Simulation summary

TASK gives N on O's site with added H near the interface of amorphous HfO2 on amorphous InGaZn4O7 (2.7 Å into the amorphous InGaZn4O7 from interface 1) (remark: one site in one model; a metastable level in HSE06; the glass itself may hold the carrier; the passivant doesn't stay bonded at the defect; the same calculation in HSE06 missed its lab check) a (+1/0) charge transition level above the a-InGaZn4O7 VBM of 0.09 eV.

r2SCAN predicts that near-interfacial V_O defect containing 2 added H atoms, a-Al2O3 on a-InGaZn4O7 (distance from interface 1 into the amorphous Al2O3: 0.2 Å) (remark: one site in one model; the passivant doesn't stay bonded at the defect; a nearby site is lower; a lower state of another sort isn't counted; its depth differs with its charge; the same calculation in HSE06 missed its lab check) has a (+4/+2) charge transition level above the a-InGaZn4O7 VBM of 0.57 eV.